{"formula": "4H-silicon carbide", "sg": "P63mc, #186", "case": "N-O pair (N_i–O_i), 4H polytype, charge 0, spin 1/2, about Cs symmetry, nucleus: C with 4 Si at 1.84 to 1.93 Å, 3.14 Å from the atom with the most spin, mean of 2 alike", "xc": "hybrid DFT (HSE06)", "remark": "this charge is never the stable one", "principal ¹³C hyperfine value (smallest in size) [MHz]": 22.7, "principal ¹³C hyperfine value (middle in size) [MHz]": 22.8, "principal ¹³C hyperfine value (largest in size) [MHz]": 34.5, "core-polarization part of the isotropic ¹³C hyperfine coupling [MHz]": -3.63}